Calculated properties

| Crystal | Case | Theory | Remark | F 1s binding energy (referenced to the vacuum level of the adsorbate-free surface, calibrated to one measured line) [eV] |
|---|---|---|---|---|
| aminated monoclinic HfO₂(001) slab with 3.8 NH₂ and 3.8 OH per nm², both in bridge sites | F atom (bonded to 2 Hf of the surface) of reacted F2 (split into F (on N) and F (on Hf)), coverage 0.95 per nm² | r²SCAN ΔSCF on r²SCAN+rVV10 geometries | its lab check passed, but had no case like this; the surface is metastable, as it has a lower form; other products may be lower | 689.36 |